{"formula": "(001)-oriented monoclinic Co2Ni2Pt5 surface", "sg": "C2/m", "xc": "DFT-r2SCAN", "remark": "on (001), next to Pt", "dissociative adsorption barrier of gas-phase H2O (r2SCAN) [eV]": 1.11, "energy barrier for H2O dissociation from the molecularly adsorbed state (r²SCAN) [eV]": 1.37, "r2SCAN TS energy for H2O dissociation relative to the gas-phase molecule and clean surface [eV]": 1.11, "r²SCAN co-adsorption energy of adjacent H2O fragments [eV]": 1.04}
{"formula": "(0001)-oriented trigonal Ni5Pt3 surface", "sg": "P3m1", "xc": "DFT-PBEsol", "specific surface energy [J m-2]": 1.54}
{"formula": "CsW2ReTe3", "sg": "P21/m", "xc": "r2SCAN+rVV10", "cell volume per atom [A^3/atom]": 28.9}
{"formula": "monoclinic Gd8AgGa7O24", "sg": "P2_1/m", "xc": "DFT-r2SCAN", "shear modulus [GPa]": 76, "Young's modulus E [GPa]": 200}
{"formula": "triclinic Ba7CuAl17Se32", "sg": "P1", "xc": "DFT-r2SCAN", "cell volume per atom [A^3/atom]": 28.7}
{"formula": "triclinic Zr2Si2Te4Se3", "sg": "P-1", "xc": "the study of doping limits (r2SCAN+rVV10, against HSE06's band edges)", "n-type doping limit below the CBM [eV]": -1.58}
{"formula": "cubic mercury indium selenide (HgIn2Se4)", "sg": "Fd-3m", "case": "V(In)^×, μ_In at the In-rich limit", "xc": "r2SCAN+rVV10", "E_f [eV]": 4.14}
{"formula": "orthorhombic Ba2CdAs2", "sg": "Cmc2_1", "xc": "DFT-r2SCAN", "magnetic moment [μB/atom]": 0.00}